Computed values

Crystal  Case  Method  Remark  Nuclear quadrupole coupling constant C_Q of ¹⁷O [MHz]
InGaZnO4 (amorphous, low density, 5.24 g/cm³)  O atom (bonded to 2 In and 1 Ga; 3.28 Å from the defect) at interstitial H (charge +1; as a hydroxyl; nearest metals Zn at 2.4 Å, In at 2.6 Å, In at 2.9 Å, In at 3.1 Å and Ga at 3.2 Å)  HSE06 on r2SCAN geometries  such values missed their lab check; a learned potential made the glass  5.69